1. decomposition of adsorbed CH2CO to adsorbed CH2 and adsorbed CO on the Ru(10-15) surface: optB88-vdW//rev-vdW-DF2 (remark: the same calculation in rev-vdW-DF2 missed its lab check; the saddle is mainly another motion than the bond's breaking) activation barrier from the adsorbed reactant 0.67 eV, energy of the transition state relative to the gas-phase reactant -1.61 eV